Computed values

With HSE06 with spin-orbit coupling where it matters, averaged at 300 K, over all directions, we obtain for InAl3As4 [P-43m, no. 215] a direction-averaged hole mass from HSE06 of 0.60 m₀.
When KTaO3 (Pm-3m) is measured, the band gap is 3.5 eV (perovskite). Calculations on KTaO3 [Pm-3m] with r2SCAN+rVV10 yield a computed E_gap of 2.6 eV.
Calculations on Ba3Ti2O7 [I4/mmm] with r2SCAN meta-GGA yield a volume of 14 A^3/atom.
Calculations on ScTi2N2(011) surface [Immm, no. 71] with RPA, on RPBE's structures yield a CO adsorption energy E_ads calculated within the random-phase approximation (RPA) of -2.45 eV.
Calculations on Sc4Mg3Zn [P4/mmm] with r2SCAN meta-GGA yield a computed E_gap of 0.0 eV.
With PBE0, we obtain for MgTa2O6 [Pbcn] a formation energy per atom of -3.0 eV per atom.
In experiments on CuGaSnSe4 (tetragonal), the band gap is 1.42 eV. Calculations on CuGaSnSe4 [I-4, no. 82] with HSE06 hybrid DFT yield a computed E_gap of 1.4 eV.
With HSEsol, we obtain for FeAl15Sn8O32 [P1] a formation energy per atom of -2.5 eV per atom.
Calculations on Ti4C3 [Cmmm] with r2SCAN meta-GGA yield a bulk modulus B of 210 GPa.
With r2SCAN meta-GGA, we obtain for CeIrSiN [P4/nmm, no. 129] a volume of 16 A^3/atom.
With r2SCAN meta-GGA, we obtain for SrTi2Nb2O6(001) surface [P4/mmm, no. 123] a specific surface energy of 1.3 J/m2.
With r2SCAN meta-GGA, we obtain for Th5SiSe5 [C2/m, no. 12] a crystal elongation from the Wulff construction of 1.1, an ECS flatness of 1.103, a Wulff area ratio A_{hkl}/A_total for the dominant form of 29 %, a surface energy weighted by Wulff facet area fractions of 0.75 J/m2, an E_f of a 5 nm nanoparticle of -1.499 eV per atom and an equilibrium crystal shape (ECS) sphericity Ψ of 0.85.
Calculations on Ag2HgSiSe3S [Cm] with r2SCAN+rVV10 yield a computed min. direct gap of 0.70 eV.
With r2SCAN+rVV10, we obtain for In4SeS5 [P3m1, no. 156] a bulk modulus B of 39 GPa.
With r2SCAN meta-GGA, we obtain for Sr23SnNb4O32 [Cm] a largest local moment of 0.42 μ_B, a magnetic polarization J of 0.00 T and a magnetic energy difference ΔE = E_other − EFM (lowest-energy other order) of -6 meV per magnetic atom.
Calculations on V4SiSb2 [I4/mcm, no. 140] with r2SCAN meta-GGA yield a mean energy for a set of vacant lattice sites of 1.57 eV.
Calculations on palladium monotelluride(101) surface [P42/m, no. 84] with r2SCAN meta-GGA yield a specific surface energy of 0.5 J/m2.
Calculations on Nb3Mo3AlSn(12-32) surface [R3, no. 146] with r2SCAN meta-GGA yield a specific surface energy of 2.5 J/m2.
Experiment gives CuAlSe2 (I-42d) a band gap of 2.67 eV (chalcopyrite, 298 K). With HSE06 hybrid DFT, we obtain for chalcopyrite CuAlSe2 [I-42d] a computed E_gap of 2.3 eV.
Calculations on MoRhP [Pnma, no. 62] (compare: mixture) with DFT (PBEsol) yield a volume calculated with the PBEsol functional of 13.33 A^3/atom and a PBEsol formation enthalpy ΔHf at 0 K of -0.697 eV per atom.
With r2SCAN meta-GGA, we obtain for tetragonal molybdenum monoboride(001) surface (slab: large) an E_ads(F) from r2SCAN of -0.83 eV.
With r2SCAN meta-GGA, we obtain for perovskite SrUO3(100) surface an IP of 3.1 eV.
Calculations on CuSn2Sb3 [P3m1, no. 156] with r2SCAN+rVV10 yield a computed E_gap of 0.0 eV.
In the lab, CaF2 (Fm-3m) shows a band gap of 12.0 eV (approximate value). Calculations on cubic calcium fluoride with HSE06 hybrid DFT yield a computed E_gap of 9.5 eV.
Calculations on NaFe(SeO3)2 [Pna21] with r2SCAN+U yield a volume of 14 A^3/atom.
With r2SCAN meta-GGA, we obtain for monoclinic double perovskite strontium yttrium niobate a formation energy per atom of -3.4 eV per atom.
Calculations on Ag7FeCr8Zr8S32 [Fmm2, no. 42] with r2SCAN meta-GGA yield a density of 4.33 g/cm³, a formation energy with respect to competing phases of 21 meV atom⁻¹, a cohesive energy (E_coh) of 4.63 eV per atom and a DOS at the Fermi level of 0.14 per eV per atom.
Calculations on SnTe3 [P21/m, no. 11] with optB86b-vdW yield a density of 6.29 g/cm³, a formation energy with respect to competing phases of 81 meV atom⁻¹ and a DOS at the Fermi level of 0.20 per eV per atom.
With r2SCAN meta-GGA, we obtain for Cu8Au2Si [C2/m] a density of 11.07 g/cm³, a formation energy with respect to competing phases of 32 meV atom⁻¹, a cohesive energy (E_coh) of 3.90 eV per atom and a DOS at the Fermi level of 0.31 per eV per atom.
With r2SCAN meta-GGA, we obtain for Rb2CuF5(100) surface [P4/mmm, no. 123] (slab: large) an E_ads(O) from r2SCAN of 4.488 eV.
With r2SCAN+rVV10, we obtain for MnAl31Bi16P16 [C2, no. 5] a density of 4.83 g/cm³, a formation energy with respect to competing phases of 95 meV atom⁻¹ and a cohesive energy (E_coh) of 3.68 eV per atom.
Calculations on Ge2SeS [P21/m, no. 11] with r2SCAN+rVV10 yield a density of 4.76 g/cm³, a formation energy with respect to competing phases of 30 meV atom⁻¹ and a cohesive energy (E_coh) of 3.72 eV per atom.